Er2(C2O4)(HPO3)2·4H2O (P-1) by DFT-r2SCAN → P 3p electron count per atom (filled states) 1.4, occupied P 3p band center relative to the valence band maximum -4.99 eV, O 2p electron count per atom (filled states) 4.9, occupied O 2p band center relative to the valence band maximum -2.82 eV
orthorhombic Sc3RuSi3 (Pnma, no. 62) by DFT-r2SCAN → Sc 3d electron count per atom (filled states) 1.9, DOS-weighted average of E − E_F over occupied Sc 3d states -1.89 eV, Ru 4d electron count per atom (filled states) 7.5, DOS-weighted average of E − E_F over occupied Ru 4d states -2.44 eV, Si 3p electron count per atom (filled states) 3.1, DOS-weighted average of E − E_F over occupied Si 3p states -3.15 eV
orthorhombic Nb3Ru4Sn (Pmma, no. 51) by DFT-r2SCAN → Sn 5p electron count per atom (filled states) 2.7, DOS-weighted average of E − E_F over occupied Sn 5p states -4.57 eV
tetragonal Tc5Si3 (I4/mcm, no. 140) by DFT-r2SCAN → Tc 4d electron count per atom (filled states) 6.2, DOS-weighted average of E − E_F over occupied Tc 4d states -3.09 eV, Si 3p electron count per atom (filled states) 2.7, DOS-weighted average of E − E_F over occupied Si 3p states -4.87 eV
monoclinic CsRbSnSe2S (C2/m, no. 12) by r2SCAN+rVV10 → Sn 5p electron count per atom (filled states) 2.1, Se 4p electron count per atom (filled states) 4.9, occupied Se 4p band center relative to the valence band maximum -0.85 eV, S 3p electron count per atom (filled states) 4.8, occupied S 3p band center relative to the valence band maximum -2.07 eV
cubic Cu9S8 (Fm-3m, no. 225) by DFT-r2SCAN → Cu 3d electron count per atom (filled states) 9.6, DOS-weighted average of E − E_F over occupied Cu 3d states -2.75 eV, S 3p electron count per atom (filled states) 4.8, DOS-weighted average of E − E_F over occupied S 3p states -3.77 eV
orthorhombic LiSrAs (Pnma, no. 62) by DFT-r2SCAN → As 4s electron count per atom (filled states) 1.7, occupied As 4s band center relative to the valence band maximum -9.60 eV, As 4p electron count per atom (filled states) 4.9, occupied As 4p band center relative to the valence band maximum -1.55 eV
cubic TiMnIrSi (F-43m, no. 216) by DFT-r2SCAN → Ti 3d electron count per atom (filled states) 2.9, occupied Ti 3d band center relative to the valence band maximum -3.00 eV, Mn 3d electron count per atom (filled states) 6.2, occupied Mn 3d band center relative to the valence band maximum -1.44 eV, Ir 5d electron count per atom (filled states) 8.0, occupied Ir 5d band center relative to the valence band maximum -4.26 eV